DFT results

When Lu$_{3}$Mn$_{3}$Ga$_{2}$Si in No. 174 (-2% biaxial strain in the (0001) plane) is calculated with DFT (PBEsol), the strain normal to the (0001) plane is 2.251 %. When Ag$_{3}$In in No. 164 (-2.4% biaxial strain in the (0001) plane) is calculated with r2SCAN meta-GGA, the strain normal to the (0001) plane is 2.086 %. We ran DFT (PBEsol) on corundum vanadium sesquioxide (-0.75% biaxial strain in the (0001) plane) and found that its strain normal to the (0001) plane is 0.710 %. When ScGaO3 in R32 (+2.4% biaxial strain in the (0001) plane) is calculated with DFT (PBE), the strain normal to the (0001) plane is -1.984 %. We ran DFT-LDA on HfNb2CN2 in P3m1 (-1.5% biaxial strain in the (0001) plane) and found that its strain normal to the (0001) plane is 1.691 %. When ordered Sn$_{0.375}$Si$_{0.125}$Ge$_{0.5}$ in No. 156 (+1% biaxial strain in the (0001) plane) is calculated with DFT (PBE), the strain normal to the (0001) plane is -0.382 %. When Ti$_{5}$Ge$_{3}$ in No. 193 (-1% biaxial strain in the (0001) plane) is calculated with DFT (PBEsol), the strain normal to the (0001) plane is 0.424 %. We ran PBE+D3(BJ) on selenium in No. 152 (-2.25% biaxial strain in the (0001) plane) and found that its strain normal to the (0001) plane is 1.290 %. When Rb$_{4}$PtPdF$_{12}$ in No. 166 (-1.6% biaxial strain in the (0001) plane) is calculated with DFT (PBE), the strain normal to the (0001) plane is 1.429 %. When PbSnAs$_{2}$ in No. 160 (-0.8% biaxial strain in the (0001) plane) is calculated with PBE+D3(BJ), the strain normal to the (0001) plane is 0.433 %. We ran DFT (PBEsol) on ordered Ta$_{0.4}$Nb$_{0.6}$N in No. 187 (+1.2% biaxial strain in the (0001) plane) and found that its strain normal to the (0001) plane is -0.434 %. We ran DFT-LDA on TaWCo$_{3}$Cu in No. 160 (+1% biaxial strain in the (0001) plane) and found that its strain normal to the (0001) plane is -0.769 %. We ran DFT (PBE) on Mn2SeTe in P-6m2 (+0.8% biaxial strain in the (0001) plane) and found that its strain normal to the (0001) plane is -0.622 %. When zirconium disulfide in No. 164 (-0.5% biaxial strain in the (0001) plane) is calculated with PBE+D3(BJ), the strain normal to the (0001) plane is 0.195 %. When TcN in P63/mmc (+1.2% biaxial strain in the (0001) plane) is calculated with DFT (PBE), the strain normal to the (0001) plane is -1.278 %. When ordered Sc$_{0.5}$In$_{0.5}$N in No. 166 (+2% biaxial strain in the (0001) plane) is calculated with DFT (PBE), the strain normal to the (0001) plane is -1.037 %.